DFT results

SrSbSe2F [P4/nmm] by r2SCAN → plasmonic quality −ε1/ε2 at 633 nm 0.02, reflectance at 633 nm 45 %, transmittance of daylight through a film 10 nm thick 43 %
ZrPtSi [Pnma] by r2SCAN → plasmonic quality −ε1/ε2 at 633 nm 0.00, reflectance at 633 nm 55 %, transmittance of daylight through a film 10 nm thick 22 %
Sb4Te3 [R-3m] by r²SCAN+rVV10 → plasmonic quality −ε1/ε2 at 633 nm 0.23, reflectance at 633 nm 72 %
HfPtGe [Pnma] by r2SCAN → plasmonic quality −ε1/ε2 at 633 nm 0.00, reflectance at 633 nm 53 %, transmittance of daylight through a film 10 nm thick 21 %, contrast of the reflectance between polarisations at 633 nm 8 points
CuTeS [P213] by r2SCAN → plasmonic quality −ε1/ε2 at 633 nm 0.00, reflectance at 633 nm 38 %
SrCuP [P63/mmc] by r²SCAN+rVV10 → plasmonic quality −ε1/ε2 at 633 nm 0.00, reflectance at 633 nm 42 %
hexagonal Sb2Te [P-3m1] by r²SCAN+rVV10 → plasmonic quality −ε1/ε2 at 633 nm 0.22, reflectance at 633 nm 72 %, transmittance of daylight through a film 10 nm thick 9 %, contrast of the reflectance between polarisations at 633 nm 1 points, mean ε2 of the transitions between bands from 800 to 2500 nm 49.4, mean absorption of a small sphere in water from 700 to 1350 nm 1.9 μm² per μm³
Ca2As [I4/mmm] by r2SCAN → plasmonic quality −ε1/ε2 at 633 nm 0.00, reflectance at 633 nm 28 %, transmittance of daylight through a film 10 nm thick 62 %, contrast of the reflectance between polarisations at 633 nm 7 points, mean ε2 of the transitions between bands from 800 to 2500 nm 3.1, mean absorption of a small sphere in water from 700 to 1350 nm 2.6 μm² per μm³